C34H18O2 in C2 by r²SCAN+rVV10 → zz component of the O electric-field-gradient tensor in its principal axis system -17.5 ×10²¹ V/m², η_Q(O) 0.26, unsigned quadrupole coupling constant (QCC) of O 10.8 MHz, highest pure quadrupole resonance frequency of oxygen 3.21 MHz
MnNpO4(OH)2 in P-1 by r²SCAN+U → magnetic moment on the manganese atom 3.28 Bohr magnetons, magnetic moment on the neptunium atom 0.25 Bohr magnetons
KCeAuTe3 in P21/m by r²SCAN+rVV10 → Au–Te nearest-neighbor distance 2.77 Å, Ce–Te nearest-neighbor distance 3.05 Å, K–Te nearest-neighbor distance 3.49 Å
K2BaHgCl6 in R3 by r²SCAN+rVV10 → energy separation between the two highest valence bands 0.00 eV
Y5Zn in P4/mmm by r2SCAN → Drude plasma energy ħΩ_p 2.59 eV, v_F,rms 3.03 ×10⁵ m/s, electrical resistivity times electron MFP 23.1 ×10⁻¹⁶ Ω m², lowest plasma frequency ω_p 0.81 eV, ω_p,max 3.12 eV, ρ_0λ along the best axis 16.0 ×10⁻¹⁶ Ω m²
Hf(P2S6)2 in I41/a by r2SCAN → shear elastic modulus 9.3 GPa, modulus of elasticity in tension 25.0 GPa, Poisson's ratio (μ) 0.35, ρ 2.84 g/cm^3, bulk modulus of elasticity 23.7 GPa, A_U 4.1
Ca2Ni2Ga in C2/c by r2SCAN → ΔH_f -0.34 eV atom⁻¹
Ni2RhSb in P4/mmm, 121Sb Mössbauer spectrum by r2SCAN → isomer shift at Sb nuclei (InSb standard) 2.62 mm/s, Sb quadrupole coupling constant -1.75 mm/s, zz component of the Sb electric-field-gradient tensor in its principal axis system 3.99 ×10²¹ V/m², η_Q(Sb) 0.00
Cs2LiGdCl6 in Fm-3m by HSE06 → computed band gap 6.13 eV
WMo2Te6 in P3m1 by r²SCAN+rVV10 → effective mass of conduction electrons within the a–b plane 0.57 m0, m_e* along c 1.1 m0
ScVGe in P4/nmm by r2SCAN → V–Ge nearest-neighbor distance 2.60 Å, Sc–Ge nearest-neighbor distance 2.76 Å
Ca2ZnP in Amm2 by r2SCAN → mean atomic volume 23.4 Å³ per atom